First-principles data

PBEsol0 gives AlInV2O8 [#12] a theoretical E_gap of 5.39 eV. PET-OMAD-S (machine-learned potential) predicts that La4As3Sb [Cmmm] has a modulus of rigidity (Hill average) of 13.56 GPa, an isotropic Young's modulus in the Voigt–Reuss–Hill (VRH) scheme of 37.90 GPa, a Hill-averaged Poisson ratio of 0.398, a speed of sound (longitudinal, polycrystalline) of 3.593 km s⁻¹, an isotropic aggregate VS of 1.481 km s⁻¹ and a ΘD (elastic) of 160.1 K. r2SCAN predicts that GeSe2 [#60] has a formation energy per atom of 0.01 eV per atom. In the lab, GeSe2 (phase not stated) shows a formation enthalpy of -0.322 eV/atom (single crystal, 298.15 K, mean of two discrepant calorimetric methods, uncertainty 12 kJ/mol, fluorine combustion). LDA gives SO2 [#19] a frequency of the lowest Γ-point optical mode (negative values denote imaginary frequencies) of 64.44 cm⁻¹. HSE06 predicts that Cu3AsTe4 [#121] has a volume of 26.7 A^3/atom. PBEsol predicts that ScZrV2P2 [#107] has a density of electronic states g(E) within roughly 0.2 eV on either side of the Fermi level of 0.404 states/eV per atom, a modulus of rigidity (Hill average) of 100.7 GPa, an isotropic Young's modulus in the Voigt–Reuss–Hill (VRH) scheme of 252.2 GPa, a C11 of 253.3 GPa, a C12 of 151.0 GPa and a C13 of 96.31 GPa. r2SCAN predicts that MnAl4 [#229] has a density of 3.024 g/cm³, an average nearest-neighbor distance of 2.440 angstrom, a lattice constant a of 5.635 angstrom and a mean distance d_avg of the 2 nearest atoms from the Al site of 2.440 angstrom. In experiments on MnAl4 (phase not stated), the density is 3.624 g/cm³ (X-ray). LAK gives Zr2Ti2GeSi [#99] (+2% biaxial strain in the (001) plane) a density of electronic states g(E) within roughly 0.2 eV on either side of the Fermi level of 0.817 states/eV per atom, an E_strained − E_unstrained of 12.18 meV/atom and an average in-plane stress (tensile positive) of 5.097 GPa. AM05 predicts that SrCaGa [#129] has a formation energy per atom of -0.24 eV per atom. LDA gives GaAl3AsSb3 [#156] a volume of 26.8 A^3/atom. optPBE-vdW gives Sc3AlGeO8 [#8] an electron effective mass m* of 0.81 m₀. WC predicts that Rb3InH6 [#225] has a formation energy per atom of -0.08 eV per atom. PBEsol gives LaZnInGa2 [#44] a frequency of the lowest Γ-point optical mode (negative values denote imaginary frequencies) of 48.11 cm⁻¹, a λep of 0.231 and an electronic mean free path ℓ at 300 K of 13.14 nm. PBEsol predicts that Sr2Sc2O5 [#12] (at 10 GPa) has a frequency of the lowest Γ-point optical mode (negative values denote imaginary frequencies) of 129.2 cm⁻¹, an average high-frequency dielectric constant of 4.342 and a n∞ (orientational average) of 2.084. optB86b-vdW predicts that Nb5Zn [#189] has a density of electronic states g(E) within roughly 0.2 eV on either side of the Fermi level of 1.294 states/eV per atom. PET-OMat-S+D3(BJ) (machine-learned potential) gives WAlO4 [C2/m] (-0.5% biaxial strain in the (010) plane) (remark: doubtful) an E_strained − E_unstrained of 0.666 meV/atom and an average in-plane stress (tensile positive) of -1.983 GPa. r2SCAN+SOC gives MgYPt2 [P4/mmm] a density of electronic states g(E) within roughly 0.2 eV on either side of the Fermi level of 0.294 states/eV per atom and an average Fermi velocity of 7.139 10⁵ m/s. PBEsol predicts that ZrFeRhGa [#216] (at 6 GPa) (remark: without LO-TO splitting) has an ω_max(Γ) of 240 cm⁻¹. PBEsol gives Rb2PbCd2Se4 [#12] a frequency of the lowest Γ-point optical mode (negative values denote imaginary frequencies) of 35.12 cm⁻¹. AK13 gives MgCdSn2O6 [#6] (remark: doubtful) a directionally averaged hole effective mass (harmonic mean) of 1.874 m₀. N12 gives Be2Sn2PAs3 [C2] a volume of 20.9 A^3/atom. rev-vdW-DF2 predicts that WTa2Pt [P4/mmm] (on the lattice of WMo2Pt) has a density of electronic states g(E) within roughly 0.2 eV on either side of the Fermi level of 1.110 states/eV per atom. rVV10 predicts that TlTeH [#2] has a lattice constant a of 4.556 angstrom, a unit-cell parameter b of 4.556 angstrom, a c-axis lattice parameter of 9.922 angstrom, a density of 6.185 g/cm³, an average nearest-neighbor distance of 2.221 angstrom and a smallest first-neighbour distance of hydrogen of 0.753 angstrom. HSE06 gives Y3InO [Pm-3m] (on the lattice of Y3AlO) a theoretical E_gap of 0.00 eV.